r2SCAN shifted to the HSE06 gap gives RbNa2AlH6 (R3) a zero-frequency electronic refractive index of 1.69, an optical dielectric constant of 2.86, a refractive index at 589 nm of 1.73, a Δn(λ → ∞) of 0.019, a double refraction for 589 nm light of 0.020 and an Abbe number V_d of 23. r2SCAN+rVV10 shifted to the HSE06 gap gives C8H4Cl2N2 (C2/c) a zero-frequency electronic refractive index of 1.94, an optical dielectric constant of 3.77, a refractive index at 589 nm of 2.04, a Δn(λ → ∞) of 0.754, a double refraction for 589 nm light of 0.901 and an Abbe number V_d of 12.